First-principles data

We ran DFT-PBEsol on monoclinic gold (Au) [C2/m, monoclinic] and found that its mean distance from the Au site to its 12 nearest neighbours is 2.887 Å.

When monoclinic FeAuB8 [C2/m, monoclinic] is calculated with DFT-PBEsol (remark: doubtful), the mean distance from the Au site to its 12 nearest neighbours is 2.457 Å.

When monoclinic Ag2AuSn [Pm, monoclinic] is calculated with DFT-PBEsol, the mean distance from the Au site to its 12 nearest neighbours is 2.958 Å.